Computed values

LiKRbAs (#11); GGA-PBEsol; average volume per atom 31.2 Å^3/atom
Ge4RuP4 (#1); PET-OMat-S (machine-learned potential); average volume per atom 18.6 Å^3/atom